First-principles data

| crystal | space group | system | method | remark | log10 of the solubility in I atoms per host atom (100 °C) | log10 of the solubility in I atoms per host atom (400 °C) | log10 of the solubility in I atoms per host atom (800 °C) |
|---|---|---|---|---|---|---|---|
| Pd | Fm-3m | interstitial I, under 1 bar each of HI and H2, if no compound forms | RPBE on rescaled r²SCAN geometries | not checked against measurements; run without spin, though r2SCAN would give the crystal moments; the small cell strains the interstitial, raising its energy | -61.8 | -36.4 | -24.4 |